Calculated properties

Compound	System	Theory	Remark	Result
a-InGaZnO4 (cooling rate 3 K/ps)	nearest metal to an H on metal at an O vacancy holding one H (charge +1)	LAK on r²SCAN geometries	such values missed their lab check; a learned potential made the glass; most sites include a lasting rearrangement of the glass	⁷¹Ga nuclear quadrupole coupling constant C_Q (mean absolute value, 9 sites with Ga in that position) 16.6 MHz; min abs(C_Q) of ⁷¹Ga for 9 sites with Ga as that atom 10.0 MHz; ⁷¹Ga QCC magnitude (C_Q), max. of 9 sites where the metal is Ga 21.7 MHz; standard deviation (1σ) of the magnitude of the ⁷¹Ga quadrupolar coupling constant C_Q over 9 sites where that atom is Ga 3.8 MHz
tetragonal (P42/nmc) Hf0.25Zr0.75O2 doped with 6.25 at.% Ge (cation basis)	unstressed, disorder represented by a single Zr23Hf7Ge2O64 quasirandom cell	r²SCAN+rVV10	this method missed its lab check	relative energy (polar Pca2_1 phase = 0) -8.6 meV per formula unit
clean (001) surface of germanium with 2×1 periodicity	reaction AsH3(g) → AsH2* + H* (dissociative adsorption; AsH2 goes to the Ge atom and H to the Sn atom) at neighbouring atoms of two dimers in one row (bare Ge and bare Sn), A = 2.56 nm² per surface cell	r²SCAN+rVV10	this method missed its lab check on barriers; the adsorbed state is at another site	Ea from the adsorbed state 0.64 eV
amorphous SiO2 surface with a coverage of 4.1 OH/nm²	etch step (*O)3SiF + CHF3(g) → (*O)2SiF2 + *OCHF2 (CHF3 breaking the Si-O back bond), Si site with initial bond lengths Si-F 1.58 Å and Si-O 1.60, 1.61, 1.63 Å, breaking the 1.63 Å bond, 1.45 nm² cell	r²SCAN+rVV10	not checked against measurements; one patch of a glass that a learned potential made; one site of one small amorphous model; the reference surface relaxed to a lower form; the surface is metastable, as it has a lower form	ΔE_ads prior to reaction (< 0 when bound) -0.40 eV; reaction energy from separated reactants to product -1.47 eV